When ScAl3O6 in Cm is calculated with DFT-PBE, the electron effective mass is 0.40 m_e.
When orthorhombic Ta<sub>2</sub>O<sub>5</sub> in Pmmn, no. 59 (lattice fixed to that of V<sub>2</sub>O<sub>5</sub>) is calculated with DFT-PBEsol (remark: doubtful), the electron effective mass is 0.98 m_e.
We ran DFT-PBEsol on Mg2Zn3O5 in Imm2 (-4.5% uniaxial strain along [100]) and found that its electron effective mass is 0.24 m_e.
When LuCrO3 in R-3c is calculated with DFT-PBEsol, the electron effective mass is 1.10 m_e.
We ran SCAN on monoclinic TiZrPbCaO<sub>6</sub> in Pm, no. 6 (+3% biaxial (010) strain at constant perpendicular cell length) (remark: doubtful) and found that its electron effective mass is 1.24 m_e.
We ran AM05 on tetragonal TiGeO<sub>4</sub> in P-42<sub>1</sub>m, no. 113 and found that its electron effective mass is 1.30 m_e.
We ran PW91 on an atomically thin sheet of SiPH<sub>6</sub>F and found that its electron effective mass is 0.55 m_e.
When monoclinic AlB<sub>5</sub>N<sub>3</sub>P<sub>3</sub> in Cm, no. 8 (biaxial ε<sub>∥</sub> = -1.6%, (001) plane) is calculated with DFT-r2SCAN, the electron effective mass is 0.49 m_e.
We ran DFT-PBEsol on tetragonal Ta<sub>2</sub>Bi<sub>2</sub>SrO<sub>9</sub> in I4/mmm, no. 139 (at p = 6 GPa) and found that its electron effective mass is 0.41 m_e.
When trigonal AlScYN<sub>3</sub> in P3m1, no. 156 (+1.6% axial strain along [1-100] at fixed cross-section) is calculated with DFT-PBE (remark: doubtful), the electron effective mass is 0.29 m_e.
We ran PW91 on ScZnAlO4 in R3m (-3.6% biaxial strain in the (0001) plane) and found that its electron effective mass is 0.44 m_e.
We ran DFT-PBEsol on monoclinic Zn<sub>5</sub>HgSe<sub>6</sub> in Pm, no. 6 (+2% biaxial (001) strain at constant perpendicular cell length) and found that its electron effective mass is 0.05 m_e.